When Zn on Al's site next to Zr on Al's site in α-Al2O3 (R-3c) (charge +1, spin 1/2, about C1 symmetry) is calculated with PBEsol on HSE06 geometries, the net spin magnetization summed over all Al sites is -0.01 electrons, the net spin magnetization summed over all O sites is 0.96 electrons, the net spin magnetization summed over all Zn sites is 0.05 electrons and the net spin magnetization summed over all Zr sites is 0.00 electrons.